HSE06 run on Sn₃HgS₄ [P-43m] finished: mean atomic volume = 32 Å³/atom
rSCAN run on W, uniaxial strain ε = -0.75% along [111] finished: DOS within ~0.2 eV of EF = 0.443 states/eV per atom, average vF = 8.255 10⁵ m/s
r²SCAN run on LiVNO [Pmmn] finished: DOS within ~0.2 eV of EF = 0.354 states/eV per atom
PET-OMat-S (machine-learned potential) run on Ta₅Mn₄Ir [P4/mmm], uniaxial strain ε = -1.2% along [110] finished: elastic strain energy = 1.434 meV atom⁻¹, axial stress under uniaxial loading (tensile positive) = -2.537 GPa